Calculated properties

[HSE06] Sr16YSc31O64 (Cm, #8): theoretical band gap with spin-orbit coupling = 4.47 eV
[HSE06+D3] LuSb15Br48 (Cm, #8): theoretical band gap with spin-orbit coupling = 3.43 eV, density = 4.83 g/cm³, energy above competing phases = 23 meV/atom
[r2SCANh] Mg26CdSe27 (Fm-3m, #225): theoretical band gap with spin-orbit coupling = 2.73 eV, density = 4.31 g/cm³, energy above competing phases = 17 meV/atom
[r2SCANh] YZn8In7Al8O32 (C2/m, #12): theoretical band gap with spin-orbit coupling = 3.31 eV, density = 5.52 g/cm³, energy above competing phases = 96 meV/atom
[r2SCANh] SrZn15Si8O32 (P1): theoretical band gap with spin-orbit coupling = 4.37 eV, density = 4.24 g/cm³, energy above competing phases = 42 meV/atom
[r2SCANh] Y3AcBi8Ta4O28 (P2/m): theoretical band gap with spin-orbit coupling = 2.82 eV, density = 8.57 g/cm³, energy above competing phases = 76 meV/atom
[r2SCANh] LuAl7Te16O44 (P1): theoretical band gap with spin-orbit coupling = 4.05 eV, density = 5.16 g/cm³, energy above competing phases = 19 meV/atom
[HSE06] ordered PbZr0.2Ti0.8O3 (Cmm2, #35): theoretical band gap with spin-orbit coupling = 3.17 eV
[HSE06] ordered Ba0.25Ca0.75TiO3 (I4mm, #107): theoretical band gap with spin-orbit coupling = 3.64 eV
[r2SCANh] ordered Cu2Sn0.125Si0.875Se2S (Pm, #6): theoretical band gap with spin-orbit coupling = 1.42 eV, density = 4.98 g/cm³, energy above competing phases = 32 meV/atom
[B3LYP] Zn15SnO16 (Cm, #8): theoretical band gap with spin-orbit coupling = 2.19 eV, density = 5.56 g/cm³, energy above competing phases = 48 meV/atom
[PBE0] ordered Zr0.875Ti0.125V2O7 (R-3, #148): theoretical band gap with spin-orbit coupling = 4.73 eV, density = 2.88 g/cm³, energy above competing phases = 1 meV/atom
[HSEsol] Ag8Mg16Ga7SbTe32 (I-42m, #121): theoretical band gap with spin-orbit coupling = 1.31 eV, density = 4.86 g/cm³, energy above competing phases = 27 meV/atom
[r2SCAN+U] Li12Fe3Sn(HPO4)4(PO4)4 (P-1, #2): theoretical band gap with spin-orbit coupling = 3.28 eV
[r2SCANh] ScIn7Al24P32 (P-43m): theoretical band gap with spin-orbit coupling = 2.42 eV, density = 2.98 g/cm³, energy above competing phases = 36 meV/atom
[r2SCANh] YGa12Al3P16 (I-43m, #217): theoretical band gap with spin-orbit coupling = 2.32 eV, density = 3.74 g/cm³, energy above competing phases = 80 meV/atom
[HSE06] La11Y12SbO24(O2)12 (Cm, #8): theoretical band gap with spin-orbit coupling = 4.48 eV
[HSE06] ordered PbHf0.2Ti0.8O3 (Cm, #8): theoretical band gap with spin-orbit coupling = 3.14 eV
[B3LYP] ordered CuZn2In0.125Al0.875S4 (I-42m, #121): theoretical band gap with spin-orbit coupling = 2.96 eV, density = 3.69 g/cm³, energy above competing phases = 3 meV/atom
[HSE06] ordered Sn0.9375Si0.0625H4 (P1, #1): theoretical band gap with spin-orbit coupling = 6.12 eV
[r²SCAN] CuPt-ordered Ga0.5Al0.5As, temperature: 300, carriers: electrons, doping: 19: theoretical band gap with spin-orbit coupling = 1.24 eV
[r2SCANh] Mg8Hg8Zn16OS31 (Cm): theoretical band gap with spin-orbit coupling = 2.48 eV, density = 4.67 g/cm³, energy above competing phases = 58 meV/atom
[r2SCANh] ordered Bi12Sn0.5Ge0.5O20 (P23, #195): theoretical band gap with spin-orbit coupling = 3.28 eV, density = 9.14 g/cm³, energy above competing phases = 9 meV/atom
[HSE06] ordered Sr1.75Ca0.25MnGe2OS6 (Cm, #8): theoretical band gap with spin-orbit coupling = 3.45 eV
[HSE06] Zr24W7N48Te (Cm, #8): theoretical band gap with spin-orbit coupling = 2.61 eV
[HSE06] Lu16V15SbO64 (I-4m2, #119): theoretical band gap with spin-orbit coupling = 4.56 eV
[r2SCAN+U] Ni5HfO4(BO3)2 (Pnma): theoretical band gap with spin-orbit coupling = 3.37 eV
[HSEsol] KAg15Al16Te8Se24 (P1, #1): theoretical band gap with spin-orbit coupling = 2.07 eV, density = 5.07 g/cm³, energy above competing phases = 32 meV/atom
[HSE06] ordered Ba0.25Sr1.75Ti3O8 (Cm, #8): theoretical band gap with spin-orbit coupling = 4.50 eV, density = 4.39 g/cm³, energy above competing phases = 38 meV/atom
[r2SCANh] Hg7CdZn24S32 (Cm, #8): theoretical band gap with spin-orbit coupling = 2.46 eV, density = 5.09 g/cm³, energy above competing phases = 14 meV/atom
[HSE06] Ba24Cr7O44(SO4) (Cm, #8): theoretical band gap with spin-orbit coupling = 1.86 eV
[HSEsol] CaZn15Be16Te32 (I-4m2, #119): theoretical band gap with spin-orbit coupling = 2.19 eV, density = 5.40 g/cm³, energy above competing phases = 49 meV/atom